Simulation summary

Q: What does PET-OMat-S (machine-learned potential) give for Fe replacing Pd (FePd) in CoPdZn6 in #123 (on 1 of 4 sublattice sites)?
A: The substitution energy is 1.3 eV.